According to transition-state theory on RPBE//r2SCAN+rVV10, the reaction (O)2Zr(C5H5)(NMe2)* + H2O → (O)2Zr(C5H5)(OH)* + HNMe2 (co-reactant's ligand exchange; following O-H* + ZrCp(NMe2)3 → O-Zr(C5H5)(NMe2)2* + HNMe2 and then O-H* + O-Zr(C5H5)(NMe2)2* → (O)2Zr(C5H5)(NMe2)* + HNMe2; the grafted Zr is bonded to two O of the surface) on a-SiO2 slab with a surface OH concentration of 4.1 per nm² (simulation box cross-sectional area: 1.45 nm2) (remark: r2SCAN+rVV10 missed its lab check on barriers; a higher saddle may lie on the way; one patch of a glass that a learned potential made; the reference surface relaxed to a lower form) has a log10 k for the surface reaction of the adsorbed reactant (k in s⁻¹, 300 °C) of 5.0 and a log10 k for the surface reaction of the adsorbed reactant (k in s⁻¹, 400 °C) of 5.8.